Pt4ZnAl3 [I4/mmm, tetragonal] / DFT (r2SCAN) / Pt 5d orbital occupancy per atom 9.1 / EF-referenced center of mass of the occupied Pt 5d partial DOS -4.58 eV / Zn 3d orbital occupancy per atom 10 / EF-referenced center of mass of the occupied Zn 3d partial DOS -8.15 eV / Al 3p orbital occupancy per atom 2.3 / EF-referenced center of mass of the occupied Al 3p partial DOS -5.37 eV